First-principles data

Task: estimate the MACE-MPA-0 (machine-learned potential) result for hexagonal Ba2PtCuSb2 (P-6m2).
Answer: formation energy from the elements -0.8 eV atom⁻¹

Q: What does MACE-MPA-0 (machine-learned potential) give for rhombohedral V2Cr3Ru (R-3m)?
A: The formation energy from the elements is 0.0 eV atom⁻¹.

Task: estimate the PET-OMat-S (machine-learned potential) result for V8Zn (I4/mmm).
Answer: formation energy from the elements 0.0 eV atom⁻¹

Task: estimate the DFT-HSE06 result for tetragonal Al2GeO (I-42d) (remark: doubtful: it includes the strain energy of another functional's geometry).
Answer: formation energy from the elements -1.0 eV atom⁻¹